First-principles data

The reaction O-[C4H12NSi]* + TiCl4 → O-TiCl3* + [C4H12NSi]Cl at a full inhibitor layer of bis(dimethylamino)dimethylsilane (bound by SiMe2(NMe2)2 + H* → SiC4H12N* + C2H7N; 2.1 per nm²), less one molecule per cell, on amorphous SiO2 surface with an OH density of 4.1 nm⁻² (A = 1.45 nm², P = 10 Pa) was studied in transition-state theory on rev-vdW-DF2//r2SCAN+rVV10 (remark: not checked against measurements; one patch of a glass that a learned potential made; the reference layer relaxed to a lower form; the slab has a lower form; with estimated vibrations), where its decadic logarithm of the rate coefficient in s⁻¹ for reaction out of the adsorbed state at 250 °C equals -3.0.